Computed values

Compound; Symmetry; Theory; Remark; Result; measured
face-centered tetragonal indium; -; GGA-PBE; -; "density 6.931 g/cm^3; mean NN distance 3.356 Å; unit-cell edge length a 3.462 Å; lattice parameter c 4.591 Å; minimum pair distance r_min around In sites 3.356 Å"; density 7.3 g/cm³ (distorted fcc), a = 4.598 Å (tetragonal, 298 K, face-centred cell)
orthorhombic VCu2Sn; Ama2, orthorhombic; GGA-PBE; -; "density 8.156 g/cm^3; mean NN distance 2.600 Å; unit-cell edge length a 4.351 Å; b-axis lattice constant 9.749 Å; lattice parameter c 5.697 Å; average distance from the Cu site to the atoms in its nearest-neighbour shell 2.760 Å"; -
cubic boron phosphide; -; DFT-LDA; -; "density 3.060 g/cm^3; mean NN distance 1.946 Å; unit-cell edge length a 4.493 Å; avg. NN distance at the P site (4 neighbors) 1.946 Å"; density 2.97 g/cm³ (sphalerite, theoretical (X-ray) density), a = 4.538 Å (zincblende, 298 K)
cubic AuIn2; Fm-3m, cubic; GGA-PBE; doubtful; density 9.460 g/cm^3; density 10.3 g/cm³